First-principles data

compound  system  functional  quadrupole coupling eQVzz/h of ⁶⁹Ga [MHz]  net spin on the atom (in its Voronoi cell) [electrons]
GaN  pair made of In at the Ga position and Zn at the Ga position (InGa–ZnGa), charge 0, spin 1/2, about Cs symmetry, nucleus: Ga with 4 N at 1.91 to 1.95 Å, 3.8 Å from the atom with the most spin, mean of 2 alike  PBEsol on HSE06 geometries  -8.26  0.000